First-principles data

- SnZr8, (110) surface slab, ~14 Å slab cut parallel to {100} of the cubic parent structure, with Sc occupying the outermost Zr sites: r²SCAN E_vac − EF 3.39 eV
- Ca2SnO4 (space group Pbam), Ir substituting for Sn, 1 in 4: HSE substitutional energy 3.14 eV
- AuBaO2 (11-20) (space group No. 194), 4.2 Å thin film: WC (remark: doubtful: a missing or small moment may come from starting with too little spin, or none) calculated Eg 0.00 eV
- Ir3Zn2 (space group No. 166), Ga(Zn), 1 out of 14: HSE average DOS within approximately ±0.4 eV of the Fermi level 0.382 states/eV per atom
- Cu3Ni8 (space group No. 12): EAM (force field) lowest q = 0 optical phonon frequency ν_opt (minus sign if imaginary) 93.94 cm⁻¹
- Ga3Mn2 (space group No. 83): GGA-PBEsol formation energy from the elements -0.10 eV atom⁻¹
- CuHf5Pb3 (space group No. 193): optB88-vdW average DOS within approximately ±0.4 eV of the Fermi level 0.729 states/eV per atom
- Ti5NbC2N4 (space group P3m1), neutral Ti vacancy (site 4 of 5), 48-atom cell, from the pure elements: HSE (remark: doubtful: it includes the strain energy of another functional's geometry) formation enthalpy 3.53 eV
- FHfS2Tl (space group No. 11), neutral V(Hf), supercell size: 30 atoms: DD-RSH-CAM calculated largest gap near EF 2.234 eV, calculated electronic gap between occupied and empty levels 2.234 eV
- As3STe4Y8 (space group No. 166): PET-OMat-S (machine-learned potential) C44 53.14 GPa, Poisson's ratio (Voigt–Reuss–Hill average) 0.265
- HfTiSe4 (space group Imma), (110) surface, 5.2 Å film: vdW-DF-cx IP 5.55 eV
- N2SiSnTi4 (space group No. 187), C(N), 1 out of 8: GGA-PBEsol average DOS within approximately ±0.4 eV of the Fermi level 0.541 states/eV per atom